Q: What does r2SCAN+rVV10 give for GeS5Sr4 in P21/m, No. 11?
A: The electrons' least distance to the next band, among the states near their edge is 0.98 eV, the holes' least distance to the next band, among the states near their edge is 0.97 eV, the distance from the electrons' edge to the other spin's is 0.00 eV, the distance from the holes' edge to the other spin's is 0.00 eV and the mean mass of the heavier carrier is 0.56 mₑ.

Q: What does r2SCAN give for FeOCl-type titanium nitride bromide?
A: The electrons' least distance to the next band, among the states near their edge is 1.27 eV, the holes' least distance to the next band, among the states near their edge is 0.15 eV and the limited density-of-states mass of the electrons in r2SCAN is 0.43 mₑ.

Task: estimate the r2SCAN result for O23Si12 in P21, No. 4.
Answer: electrons' least distance to the next band, among the states near their edge 0.08 eV, holes' least distance to the next band, among the states near their edge 1.07 eV, distance from the electrons' edge to the other spin's 0.00 eV, distance from the holes' edge to the other spin's 0.00 eV, mean mass of the heavier carrier 0.88 mₑ and ratio of the heavier carrier's mean mass to the lighter one's 1.20

Task: estimate the r2SCAN+rVV10 result for Ca3GeSe4 in Pmn21, No. 31.
Answer: electrons' least distance to the next band, among the states near their edge 0.00 eV, holes' least distance to the next band, among the states near their edge 0.17 eV, distance from the electrons' edge to the other spin's 0.00 eV, distance from the holes' edge to the other spin's 0.00 eV and mean mass of the heavier carrier 0.51 mₑ

Task: estimate the r2SCAN result for Ba2FeNbO6 (barium ferroniobate) in P4/mmm, No. 123.
Answer: electrons' least distance to the next band, among the states near their edge 0.92 eV and holes' least distance to the next band, among the states near their edge 0.91 eV

Task: estimate the r2SCAN+rVV10 result for GeBr·H2O in Cm, No. 8.
Answer: electrons' least distance to the next band, among the states near their edge 1.77 eV, holes' least distance to the next band, among the states near their edge 0.02 eV and mean electron mass within the layers 0.03 mₑ

Task: estimate the r2SCAN+rVV10 result for ClKSeSn in Pmn21, No. 31.
Answer: electrons' least distance to the next band, among the states near their edge 0.50 eV, holes' least distance to the next band, among the states near their edge 0.43 eV, distance from the electrons' edge to the other spin's 0.00 eV, distance from the holes' edge to the other spin's 0.00 eV and mean mass of the heavier carrier 0.27 mₑ

Q: What does r2SCAN+rVV10 give for Cl2O5Sc2Sr3 in I4/mmm, No. 139?
A: The electrons' least distance to the next band, among the states near their edge is 0.11 eV, the holes' least distance to the next band, among the states near their edge is 0.01 eV, the distance from the electrons' edge to the other spin's is 0.00 eV, the distance from the holes' edge to the other spin's is 0.00 eV, the mean mass of the heavier carrier is 1.82 mₑ and the ratio of the heavier carrier's mean mass to the lighter one's is 2.18.